First-principles data

crystal & symmetry & system & method & near-Fermi-level density of states (DOS, window half-width ≈ 0.4 eV) [states/eV per atom] \\
\hline
TaWSSe3 & P3m1 & Ga substituting for W (next to 6 Se), 1 in 6 & optB88-vdW & 0.532 \\
GeNbSi₃W & P4mm & neutral Si(Nb) defect, supercell of 24 atoms & vdW-DF3-opt1 & 0.339 \\
InMg₃Zn & C2/m & - & r2SCAN+SOC & 0.360 \\
AlNiRu₂Ti₂ & P3m1 & - & HSE06 hybrid DFT & 0.637 \\